Ta₂C (No. 164), Be diffusion by exchange with a vacancy, on Ta's site, paired with a vacancy of Ta by RPBE on r2SCAN geometries (remark: not checked against measurements; activation energies built on it missed their lab check) => migration barrier (within the (001) plane) 3.24 eV, upper bound on the migration barrier (in all three dimensions) 4.98 eV, top of the highest hop in which the guest moves (above the lowest guest-vacancy pair) 1.34 eV
MoSi₂ (No. 139), K diffusion by exchange with a vacancy, on Si's site, paired with a vacancy of Si by optB86b-vdW on r2SCAN geometries (remark: not checked against measurements; activation energies built on it missed their lab check) => migration barrier (within the (001) plane) 1.36 eV, upper bound on the migration barrier (in all three dimensions) 2.08 eV, top of the highest hop in which the guest moves (above the lowest guest-vacancy pair) 0.25 eV
Mo₃Al (No. 223), vanadium diffusion by exchange with a vacancy, on Mo's site, paired with a vacancy of Mo by optB86b-vdW on r2SCAN geometries (remark: not checked against measurements; an upper bound; activation energies built on it missed their lab check) => migration barrier (in all three dimensions) 3.12 eV, top of the highest hop in which the guest moves (above the lowest guest-vacancy pair) 2.94 eV
TaN (No. 189), Ag hopping between interstitial positions by PBEsol on r2SCAN geometries (remark: not checked against measurements) => migration barrier (within the (001) plane) 2.92 eV, migration barrier (in all three dimensions) 3.05 eV, energy of the true interstitial above the lowest form, where it takes a host atom's site 0.74 eV, migration barrier as a true interstitial, never resting on a host atom's site 2.30 eV
diffusion of the pair of substitutional Cu and a vacancy on Si sites in bulk fluorite CoSi2 by RPBE (remark: not checked against measurements) => migration barrier 1.53 eV
diffusion of the Ti self-interstitial along the coincidence interface of C54 TiSi2(001) with Si-terminated 3C-SiC(111), matched at 3:7 surface cells, rotated by 10.7°, SiC strained by 1.6% and 1%, with a the shortest axis and c the longest by PBEsol (remark: the same calculation in r2SCAN missed its lab check; an idealized interface) => migration barrier (along [110]) 2.48 eV, migration barrier (in the plane, perpendicular to [110]) 2.48 eV
cubic BN, Ge hopping between interstitial positions, path: the lowest for long-range travel, charge +2 by r2SCAN (remark: not checked against measurements) => migration barrier 4.96 eV
ZrB₂ (No. 191), Ga hopping between interstitial positions by RPBE on r2SCAN geometries (remark: not checked against measurements; a lower path may be missing) => migration barrier (in all three dimensions) 4.57 eV
Ti₅Si₃ (No. 193), Ga diffusion by exchange with a vacancy, on Ti's site, paired with a vacancy of Ti by PBEsol on r2SCAN geometries (remark: not checked against measurements; an upper bound; activation energies built on it missed their lab check) => migration barrier (along [001]) 2.49 eV, upper bound on the migration barrier (in all three dimensions) 2.83 eV, top of the highest hop in which the guest moves (above the lowest guest-vacancy pair) 0.90 eV
AlAs, In hopping between interstitial positions, path: the lowest for long-range travel, charge +3 by PBEsol (remark: not checked against measurements) => migration barrier 1.29 eV
A-La₂O₃, Pt hopping between interstitial positions, path: the lowest for long-range travel within one plane, charge 0 by HSE06 (remark: not checked against measurements) => migration barrier 1.05 eV
Ti (No. 194), Rh hopping between interstitial positions by RPBE on r2SCAN geometries (remark: not checked against measurements; activation energies built on it missed their lab check) => migration barrier (in all three dimensions) 0.23 eV
NbSi₂ (No. 180), Li diffusion by exchange with a vacancy, on Si's site, paired with a vacancy of Si by RPBE on r2SCAN geometries (remark: not checked against measurements; activation energies built on it missed their lab check) => migration barrier (along [001]) 0.74 eV, upper bound on the migration barrier (in all three dimensions) 1.32 eV, top of the highest hop in which the guest moves (above the lowest guest-vacancy pair) 0.19 eV
RuSi (No. 221), In diffusion by exchange with a vacancy, on Si's site, paired with a vacancy of Si by optB86b-vdW on r2SCAN geometries (remark: not checked against measurements; activation energies built on it missed their lab check) => migration barrier (in all three dimensions) 2.14 eV, top of the highest hop in which the guest moves (above the lowest guest-vacancy pair) 2.14 eV
diffusion of the pair of substitutional S and a vacancy on Si sites along the coincidence interface of C54 TiSi2(001) with Ru(0001), matched at 1:3 surface cells, rotated by 29.9°, Ru strained by 2% and 1.4%, with a the shortest axis and c the longest by RPBE (remark: the same calculation in r2SCAN missed its lab check; an idealized interface) => migration barrier (along [110]) 0.46 eV, migration barrier (in the plane, perpendicular to [110]) 0.46 eV, migration barrier in the easiest direction minus the bulk's -0.43 eV, migration barrier in the easiest direction minus the bulk's, plus the segregation energy -0.71 eV
ZrC (No. 225), Fe diffusion by exchange with a vacancy, on C's site, paired with a vacancy of C by RPBE on r2SCAN geometries (remark: not checked against measurements; activation energies built on it missed their lab check) => migration barrier (in all three dimensions) 1.95 eV, top of the highest hop in which the guest moves (above the lowest guest-vacancy pair) 0.20 eV
diffusion of the pair of substitutional Pd and a vacancy on Al sites in bulk L12 Al3Sc by PBEsol (remark: not checked against measurements) => migration barrier 1.43 eV
ZrSi2 (Cmcm), Li migration by the interstitial mechanism, axes c < a < b by r2SCAN (remark: not checked against measurements) => migration barrier (within the (010) plane) 2.01 eV, upper bound on the migration barrier (in all three dimensions) 3.93 eV, solution energy at the highest saddle (against bulk Li) 2.85 eV
Mo₂C (No. 60), Rh diffusion by exchange with a vacancy, on Mo's site, paired with a vacancy of Mo, axes a < c < b by r2SCAN (remark: not checked against measurements; activation energies built on it missed their lab check) => migration barrier (along [001]) 2.78 eV, upper bound on the migration barrier (within the (010) plane) 2.91 eV, upper bound on the migration barrier (in all three dimensions) 2.98 eV
diffusion of the pair of substitutional Ru and a vacancy on Ni sites in bulk CsCl-type NiAl by PBEsol (remark: not checked against measurements) => migration barrier 3.40 eV
IrAl (No. 221), Au diffusion by exchange with a vacancy, on Al's site, paired with a vacancy of Al by PBEsol on r2SCAN geometries (remark: not checked against measurements; activation energies built on it missed their lab check) => migration barrier (in all three dimensions) 2.50 eV, top of the highest hop in which the guest moves (above the lowest guest-vacancy pair) 2.50 eV
diffusion of the pair of substitutional W and a vacancy on Al sites along the Σ5 (310)[001] symmetric tilt grain boundary in CsCl-type RhAl by r2SCAN (remark: not checked against measurements) => migration barrier (along [1-30]) 4.54 eV
diffusion of the interstitial F along the coincidence interface of tetragonal MoSi2(110) with Ta-terminated WC-type TaN(0001), matched at 4:9 surface cells, rotated by 0.1°, TaN strained by 2.8% and 2.5% by RPBE (remark: the same calculation in r2SCAN missed its lab check; an idealized interface) => migration barrier (along [-111]) 2.14 eV, migration barrier (in the plane, perpendicular to [-111]) 2.14 eV, migration barrier in the easiest direction minus the bulk's 1.85 eV, migration barrier in the easiest direction minus the bulk's, plus the segregation energy -1.80 eV
HfC (No. 225), Fe diffusion by exchange with a vacancy, on Hf's site, paired with a vacancy of Hf by PBEsol on r2SCAN geometries (remark: not checked against measurements; a lower path may be missing; activation energies built on it missed their lab check) => migration barrier (in all three dimensions) 4.34 eV, top of the highest hop in which the guest moves (above the lowest guest-vacancy pair) 4.34 eV
Au (No. 225), Ti diffusion by exchange with a vacancy, on Au's site, paired with a vacancy of Au by optB86b-vdW on r2SCAN geometries (remark: not checked against measurements; sensitive to the numerical settings; a moment differs between the k-meshes) => migration barrier (in all three dimensions) 1.22 eV
diffusion of the interstitial C along the coincidence interface of Si-terminated CoSi2(111) with bcc Ta(110), matched at 5:8 surface cells, rotated by 24.7°, Ta strained by 0.5% and -1.5% by r2SCAN (remark: this method missed its lab check; an idealized interface; the defect probably lies lower away from the interface) => migration barrier (along [-101]) 1.26 eV, migration barrier (along [1-21]) 1.26 eV
rutile GeO2 (P42/mnm), S migration by the interstitial mechanism, path: the lowest for long-range travel along one line, charge 0 by PBEsol (remark: not checked against measurements) => migration barrier 0.68 eV
Zr (No. 194), Pd hopping between interstitial positions by optB86b-vdW on r2SCAN geometries (remark: not checked against measurements; activation energies built on it missed their lab check) => migration barrier (in all three dimensions) 0.16 eV
the Ti vacancy on Si/Ti-terminated C54 TiSi2(100), ideal cut, with a the shortest axis and c the longest by r2SCAN (remark: this method missed its lab check on pure metals' adatoms; a lower path may exist; may depend on the cell's size; may not be converged with the cell's size; this ideal face wouldn't be stable in equilibrium) => migration barrier (along [0-11]) 0.83 eV, migration barrier counted from the lowest metastable state on its path (along [0-11]) 0.67 eV
VN (P-6m2), Sc migration by the vacancy mechanism, on V's site, paired with a vacancy of V by PBEsol on r2SCAN geometries (remark: not checked against measurements; a structure wasn't relaxed in its final electronic state; activation energies built on it missed their lab check) => migration barrier (within the (001) plane) 2.73 eV, upper bound on the migration barrier (in all three dimensions) 2.94 eV, top of the highest hop in which the guest moves (above the lowest guest-vacancy pair) 1.35 eV
TaB2 (P6/mmm), Y migration by the vacancy mechanism, on Ta's site, paired with a vacancy of Ta by optB86b-vdW on r2SCAN geometries (remark: not checked against measurements; activation energies built on it missed their lab check) => migration barrier (within the (001) plane) 6.17 eV, upper bound on the migration barrier (in all three dimensions) 10.16 eV, top of the highest hop in which the guest moves (above the lowest guest-vacancy pair) 5.63 eV
RuTi (Pm-3m), Y migration by the vacancy mechanism, starting from Y on Ru's site and a vacancy of Ru, whose lowest pair has Y moved to Ti's site by PBEsol on r2SCAN geometries (remark: not checked against measurements; a structure wasn't relaxed in its final electronic state; an upper bound; activation energies built on it missed their lab check) => migration barrier (in all three dimensions) 4.44 eV, top of the highest hop in which the guest moves (above the lowest guest-vacancy pair) 1.70 eV